compound, symmetry, system, functional, remark, result
rhombohedral B2NP, R3m, +1.6% biaxial strain in the (11-20) plane, PET-MAD-S 1.6 (machine-learned potential), -, lowest optical phonon frequency at Γ (imaginary shown as negative) 311.7 cm⁻¹
orthorhombic Hf2ZrCN2, Imm2, -, PET-OMAD-S (machine-learned potential), -, lowest optical phonon frequency at Γ (imaginary shown as negative) 134.8 cm⁻¹
tetragonal Pd3Ta, I4/mmm, on the lattice of Pd3Cu, DFT-PBEsol, -, lowest optical phonon frequency at Γ (imaginary shown as negative) 156.9 cm⁻¹
Sc2MgSnO6, P-6m2, -, MACE-MPA-0+D3(BJ) (machine-learned potential), -, lowest optical phonon frequency at Γ (imaginary shown as negative) 69.76 cm⁻¹
orthorhombic Cr3MoO12, Cmmm, -, PET-OMat-S (machine-learned potential), -, lowest optical phonon frequency at Γ (imaginary shown as negative) -247.1 cm⁻¹
rhombohedral ordered Mg0.5Zn0.5O, R-3m, +0.8% biaxial strain in the (0001) plane, PBE+D3, doubtful, lowest optical phonon frequency at Γ (imaginary shown as negative) 175.2 cm⁻¹
rhombohedral magnesium silicon nitride (MgSiN2), R3m, +3% biaxial strain in the (0001) plane, PET-OMat-S+D3(BJ) (machine-learned potential), -, lowest optical phonon frequency at Γ (imaginary shown as negative) 231.8 cm⁻¹
Janus SnSSe, -, "+1.5% biaxial strain in the (0001) plane, other dimensions held", DFT (LDA), -, lowest optical phonon frequency at Γ (imaginary shown as negative) 146.3 cm⁻¹
tetragonal Sr2HfNbO6, I4/m, -, SevenNet-0 (machine-learned potential), -, lowest optical phonon frequency at Γ (imaginary shown as negative) -39.23 cm⁻¹
orthorhombic ordered Sn0.5Ge0.5O2, Cmmm, +1.5% biaxial strain in the (010) plane, CHGNet 0.3.0 (machine-learned potential), -, lowest optical phonon frequency at Γ (imaginary shown as negative) 110.1 cm⁻¹
trigonal Cu2GaScO4, P-3m1, on the lattice of Cu2GaAlO4, DFT-PBEsol, -, lowest optical phonon frequency at Γ (imaginary shown as negative) 21.39 cm⁻¹; one-third of the trace of the high-frequency dielectric tensor 6.545
cubic boron nitride (BN), F-43m, +1.2% uniaxial strain along [110], non-SCC DFTB (tight binding), -, lowest optical phonon frequency at Γ (imaginary shown as negative) 820.4 cm⁻¹